- Sn3Ge3SeS3Te2 [Cm]: PET-OMat-S (machine-learned potential) volume 26.6 Å³/atom
- Ge2PtS2Te2, neutral Pt vacancy in a sheet, 35-atom cell: DFT (r2SCAN) electron affinity 5.37 eV
- HgMoO4 [C2/c], neutral Mo-on-Hg antisite, 24-atom cell, from the pure elements: DFT (r2SCAN) (remark: doubtful) formation energy -0.69 eV
- TaW2Mo [Fm-3m], neutral W-site vacancy (V_W), 32-atom supercell: AM05 density of states within about 0.4 eV of the Fermi level 0.573 states/eV per atom
- Zr3Ir2RhAl3 [P-62m], (10-10) surface, 12.2 Å thick film: DFT (r2SCAN) work function 4.03 eV
- Ti2ZnN MAX phase: hybrid DFT (HSE06) density of states within about 0.4 eV of the Fermi level 0.344 states/eV per atom
- MgCrO3 [R-3]: MACE-MPA-0 (machine-learned potential) lowest optical phonon at the zone centre (negative if imaginary) 173.3 cm⁻¹
- Ba6Mg5Ag [Cmmm], (1 0 0) surface, 9.0 Å thick film: AM05 density of states within about 0.2 eV of the Fermi level 0.960 states/eV per atom
- Y3Pt2AgIn3 [P31m], neutral In interstitial, 27-atom cell: r2SCAN-L density of states within about 0.4 eV of the Fermi level 0.419 states/eV per atom
- Hf5Si4 [P41212], Sn replacing Si (Sn_Si) (site 1 of 2), 1/16 substitution: SG4 density of states within about 0.4 eV of the Fermi level 0.514 states/eV per atom
- Hf2Zr2CN [Cmmm]: PET-OMat-S (machine-learned potential) (remark: without LO-TO splitting) highest zone-center phonon 591 cm-1
- Sr4SbTe2Cl [I4/mmm], (1 0 0) surface, 16.3 Å thick film: PBEsol+D3(BJ) ionization potential 3.34 eV